Calculated properties

Compound & Symmetry & Case & Theory & Specific surface energy [J/m^2] \\
\hline
L12 NiFe$_3$ & Pm$\bar{3}$m & (111) surface, 4.0 Å film & PET-OMat-S (machine-learned potential) & 2.20 \\